1. Rb(H₂SeO₃)(HSeO₃) (space group P2₁2₁2₁, no. 19): DFT-r2SCAN EFG tensor eigenvalue V_zz for Rb 1.86 ×10²¹ V/m², η of the EFG at Rb 0.71, absolute value of eQV_zz/h at the rubidium nucleus 6.00 MHz, maximum rubidium nuclear quadrupole resonance (NQR) frequency 3.24 MHz
2. Y-Co-Ni compound Y₃CoNi₃ (space group C2/m, no. 12): DFT-r2SCAN Y-4d N(E_F) per eV per Y atom 0.58, Co-3d N(E_F) per eV per Co atom 0.79, Ni-3d N(E_F) per eV per Ni atom 0.37
3. Nb-Zn-Sn compound Nb₁₂ZnSn₃ (space group Pmmm, no. 47): DFT-r2SCAN ⟨V_Bader⟩(Nb) 17.5 Å³, ⟨V_Bader⟩(Zn) 16.3 Å³, ⟨V_Bader⟩(Sn) 22.2 Å³
4. C8H16CdCl4N6O2 (space group P-1): r2SCAN+rVV10 average Bader charge of Cd 1.19 e, average Bader charge of C 0.99 e, average Bader charge of O -1.23 e, average Bader charge of N -1.31 e, average Bader charge of H 0.25 e, average Bader charge of Cl -0.70 e